rev-vdW-DF2 run on the reaction SiBrI* → SiI* + Br* on Si-terminated HfSi(210) (axes b < c < a) (remark: this method missed its lab check) finished: transition-state energy relative to the adsorbed reactant = 0.11 eV
RPBE//rev-vdW-DF2 run on loss of a C atom from CHCCHCH(O)CCHC* to the Rh(100) surface, leaving CHCCH(O)CHCCH* + C* finished: transition-state energy relative to the adsorbed reactant = 1.06 eV
r2SCAN+rVV10//rev-vdW-DF2 run on loss of one H atom from adsorbed CHNH2 to the surface, forming CHNH* and H*, on Al-terminated NiAl(100) (remark: the same calculation in rev-vdW-DF2 missed its lab check) finished: transition-state energy relative to the adsorbed reactant = 1.02 eV
rev-vdW-DF2 run on Ta(CH3O)4(NH2)* → Ta(CH3O)3(NH2)* + CH3O* on the N-terminated ε-TaN(10-11) surface (remark: this method missed its lab check; a bond is so stretched that an adsorbate may be little more than its pieces) finished: transition-state energy relative to the adsorbed reactant = 0.06 eV
optB88-vdW//rev-vdW-DF2 run on splitting of surface-bound CH2N into surface-bound CH2 and one nitrogen adatom on the nickel/silicon-terminated (010) face of NiSi (b the shortest axis, c the longest) (remark: the same calculation in rev-vdW-DF2 missed its lab check) finished: transition-state energy relative to the adsorbed reactant = 1.28 eV
r2SCAN+rVV10//rev-vdW-DF2 run on reaction ScCp3* → ScCp2* + (Cp)* on Al/Sc-terminated Al3Sc(111) precovered with 2.5 CH3CH(CH2)CH3 per nm², simulation cell of 2.03 nm² in the surface plane (remark: the same calculation in rev-vdW-DF2 missed its lab check on clean surfaces' barriers; the barrier may be too high, as the path starts above the reactants' lowest state; only an estimate, as no saddle converged) finished: transition-state energy relative to the adsorbed reactant = 0.67 eV
RPBE//rev-vdW-DF2 run on reaction Ru(Me-amd)2(CO)2* → Ru(CH3NC(CH3)NCH2)(Me-amd)(CO)2* + H* on Al-terminated RuAl(100) precovered with 2.5 CH3 per nm², 1.61 nm² cell, Me-amd: N,N'-dimethylacetamidinate (remark: the barrier may be far too high, as the path may not begin at the reactant's lowest pose) finished: transition-state energy relative to the adsorbed reactant = 1.71 eV
r2SCAN+rVV10//rev-vdW-DF2 run on the reaction MoI* → Mo* + I* on Si-terminated Mo5Si3(110) (remark: the same calculation in rev-vdW-DF2 missed its lab check) finished: transition-state energy relative to the adsorbed reactant = 1.43 eV
RPBE//rev-vdW-DF2 run on O abstraction from HCOOH* to give CHOH* and O* on Mo(321) bearing 1.2 PhEt per nm², 1.67 nm² cell, PhEt: ethylbenzene finished: transition-state energy relative to the adsorbed reactant = 0.41 eV, activation barrier for the back reaction starting from separately adsorbed products = 1.67 eV
RPBE//rev-vdW-DF2 run on the reaction Pt(CH3)2(CO)2* → Pt(CH3)(CO)2* + CH3* on Si-terminated PtSi(011) (axes b < a < c) precovered with 17.7 Pt per nm², 1.58 nm² cell (remark: an adsorbed state may be short-lived; it may split as it lands) finished: transition-state energy relative to the adsorbed reactant = 0.54 eV
RPBE//rev-vdW-DF2 run on the reaction Rh(CH2CHCH2)(CO)* → Rh(CO)* + CH2CHCH2* on Al/Rh-terminated RhAl(110) precovered with 4.9 AlCl per nm², 1.01 nm² cell (remark: an adsorbed state may be short-lived) finished: transition-state energy relative to the adsorbed reactant = 0.39 eV
r2SCAN+rVV10//rev-vdW-DF2 run on NH2NH(ads) → NH2N(ads) + H(ads) on the Ir(100) surface (remark: the same calculation in rev-vdW-DF2 missed its lab check) finished: transition-state energy relative to the adsorbed reactant = 1.22 eV
optB88-vdW//rev-vdW-DF2 run on SiHCl3* dissociation to SiHCl2* + Cl* on the (111) face of Si-terminated C54 TiSi2 carrying 10.3 Cl per nm², simulation cell of 1.36 nm² in the surface plane (remark: the same calculation in rev-vdW-DF2 missed its lab check on clean surfaces' barriers; the surface itself rearranges; the layer rearranges into a lower form than its reference; the layer has a lower arrangement that the search missed; counts from the reactant's rearranged layer; the top may be too high, as its layer is in a higher form than the reactant's; may include a further rebuilding of the surface) finished: transition-state energy relative to the adsorbed reactant = 2.30 eV
rev-vdW-DF2 run on Co(CH3NC(CH3)NCH3)* → Co* + CH3NC(CH3)NCH3* on Co(0001), Me-amd: N,N'-dimethylacetamidinate (remark: this method missed its lab check; the saddle has no imaginary mode on a rigid slab) finished: transition-state energy relative to the adsorbed reactant = 0.22 eV
rev-vdW-DF2 run on the reaction RuCl2(CO)3* → RuCl(CO)3* + Cl* on Ru/Si-terminated CsCl-type RuSi(110) precovered with 10.3 H per nm², 0.97 nm² cell (remark: this method missed its lab check on clean surfaces' barriers) finished: transition-state energy relative to the adsorbed reactant = 0.45 eV, energy of the activated complex relative to the reactant in the gas phase = -1.76 eV, transition-state destabilisation relative to the clean surface, both energies referenced to the gas (positive = less stable) = 1.11 eV
r2SCAN+rVV10//rev-vdW-DF2 run on elementary step H2O* → OH* + H* on EtCp-covered Ru(10-15) (1.8 EtCp nm⁻²), simulation cell of 1.69 nm² in the surface plane (remark: the same calculation in rev-vdW-DF2 missed its lab check on clean surfaces' barriers) finished: transition-state energy relative to the adsorbed reactant = 0.65 eV, activation barrier for the back reaction starting from separately adsorbed products = 1.67 eV
rev-vdW-DF2 run on scission of surface-bound W(C6H6)2 into surface-bound W(C6H6) and C6H6 on W(110) (remark: this method missed its lab check; the path may rise further; only an estimate, as no saddle converged) finished: transition-state energy relative to the adsorbed reactant = 0.91 eV, energy of the activated complex relative to the reactant in the gas phase = -0.98 eV
RPBE//rev-vdW-DF2 run on H scission step SiHOC(CH3)(CHC(CH3)(O))* → SiOC(CH3)(CHC(CH3)(O))* + H* on the Co/Si termination of CoSi2(110) finished: transition-state energy relative to the adsorbed reactant = 0.53 eV
rev-vdW-DF2 run on splitting of adsorbed WOF into adsorbed WF and one O adatom on the Si-terminated (112) face of tetragonal WSi2 precovered with oxygen at an areal density of 9.6 atoms/nm², simulation cell of 1.24 nm² in the surface plane (remark: this method missed its lab check on clean surfaces' barriers; the surface itself rearranges; the layer rearranges into a higher form than its reference, and a lower one may exist; the layer has a lower arrangement that the search missed; the barrier may be too high, as the path starts above the reactants' lowest state; the saddle has no imaginary mode on a rigid slab; the search may have missed a lower arrangement of the layer; may include a further rebuilding of the surface; the barrier may be too low, as DFT didn't follow the whole path) finished: transition-state energy relative to the adsorbed reactant = 2.02 eV
RPBE//rev-vdW-DF2 run on loss of one H atom from adsorbed CH3CHC to the surface, forming CH2CHC* and H*, on Al-terminated Ni2Al3(10-11) finished: transition-state energy relative to the adsorbed reactant = 1.18 eV
rev-vdW-DF2 run on the reaction SiF2CH3* → SiFCH3* + F* on Pt(111) (remark: this method missed its lab check) finished: transition-state energy relative to the adsorbed reactant = 1.61 eV
RPBE//rev-vdW-DF2 run on reaction CHNH2* → CNH2* + H* on Al-terminated D023-ZrAl3(110) finished: transition-state energy relative to the adsorbed reactant = 0.97 eV
optB88-vdW//rev-vdW-DF2 run on Si2Cl6* → SiCl2SiCl3* + Cl* on Br-precovered, Si-terminated tetragonal MoSi2(112) (4.8 Br/nm²), simulation cell of 1.24 nm² in the surface plane (remark: the same calculation in rev-vdW-DF2 missed its lab check on clean surfaces' barriers; the surface itself rearranges; the layer rearranges into a higher form than its reference, and a lower one may exist; the saddle is mainly another motion than the bond's breaking) finished: transition-state energy relative to the adsorbed reactant = 1.59 eV, energy of the activated complex relative to the reactant in the gas phase = 1.04 eV
rev-vdW-DF2 run on the reaction MoCl3* → MoCl2* + Cl* on Si-terminated Mo3Si(110) precovered with 17.7 Si per nm², 1.35 nm² cell (remark: this method missed its lab check on clean surfaces' barriers; the surface itself rearranges; an adsorbed state may be short-lived; the search may have missed a lower arrangement of the layer) finished: transition-state energy relative to the adsorbed reactant = 0.15 eV, activation barrier for the back reaction starting from separately adsorbed products = 0.85 eV